Formula & Space group & Theory & Result & experimental value \\
\hline
MnNi$_{4}$Be$_{2}$Ga & P4/mmm, no. 123 & r2SCAN meta-GGA & B$_{0}$ 179 GPa & - \\
α-iron(III) oxide & R$\bar{3}$c, no. 167 & HSE06+D3 & formation energy from the elements -1.8 eV/atom & formation enthalpy -822.2 kJ/mol (trigonal, 293 K) \\